DFT results

compound; case; functional; remark; result
gas-phase reaction Cu2(iPr-amd)2 → 2 Cu(iPr-amd); iPr-amd: N,N'-diisopropylacetamidinate; r2SCAN+rVV10//PBE0-D3(BJ); not checked against measurements; dissociation enthalpy at 298 K 463.7 kJ/mol
gas-phase reaction [PbH2]2 → 2 PbH2; -; CCSD(T)//PBE0-D3(BJ); not checked against measurements; dissociation enthalpy at 298 K 134.7 kJ/mol
gas-phase reaction [Rh(CO)4]2 → 2 Rh(CO)4; -; r2SCAN-D4//PBE0-D3(BJ); "not checked against measurements; the dimer is a loose pair"; dissociation enthalpy at 298 K 161.1 kJ/mol
gas-phase reaction [V(OMe)4]2 → 2 V(OMe)4; -; ωB97M(2)//PBE0-D3(BJ); "not checked against measurements; a ground state's spin is unsure"; dissociation enthalpy at 298 K 121.6 kJ/mol
gas-phase reaction [Al(NCO)3]2 → 2 Al(NCO)3; -; ωB97M-V//PBE0-D3(BJ); not checked against measurements; "dissociation enthalpy at 298 K 191.1 kJ/mol; Gibbs energy of reaction at 298 K and 1 bar 132 kJ/mol; Gibbs energy of reaction at 500 K and 1 bar 90 kJ/mol; Gibbs energy of reaction at 700 K and 1 bar 50 kJ/mol"
the gas-phase reaction [BMe2F]2 → 2 BMe2F; -; r2SCAN-D4//PBE0-D3(BJ); "not checked against measurements; the dimer is a loose pair"; dissociation enthalpy at 298 K 12.4 kJ/mol
gas-phase reaction [InH2(vinyl)]2 → 2 InH2(vinyl); -; ωB97M-V//PBE0-D3(BJ); not checked against measurements; "dissociation enthalpy at 298 K 81.7 kJ/mol; Gibbs energy of reaction at 298 K and 1 bar 29 kJ/mol; Gibbs energy of reaction at 500 K and 1 bar -11 kJ/mol; Gibbs energy of reaction at 700 K and 1 bar -51 kJ/mol"
gas-phase reaction Nb2F10 → 2 NbF5; -; CCSD(T)//PBE0-D3(BJ); not checked against measurements; dissociation enthalpy at 298 K 104.3 kJ/mol